compound  system  functional  remark  Fermi contact term of the ⁶⁹Ga nucleus [MHz]  smallest-magnitude ⁶⁹Ga A-tensor principal value [MHz]  intermediate-magnitude principal value of the ⁶⁹Ga hyperfine tensor [MHz]  largest-magnitude principal value of the ⁶⁹Ga hyperfine tensor [MHz]
amorphous InGaZnO4  Ga atom (neighbours O at 1.86, 1.92, 1.96 and 1.98 Å; nearest metal Zn at 2.71 Å; 1.91 Å from the defect) with the most spin in its sphere at an O vacancy (charge +1; the missing O was bonded to 1 In, 1 Ga and 2 Zn; nearest metals Zn at 1.6 Å, Ga at 1.9 Å, Zn at 2.3 Å, In at 3.0 Å and Ga at 3.2 Å)  r2SCAN  not checked against measurements; a learned potential made the glass; the structure isn't a minimum in HSE06; this method's Ga and In couplings were 30 to 70% too small in two measured radicals; the isotropic part lacks core polarization; this form is never the stable one in HSE06  1107  1052  1055  1213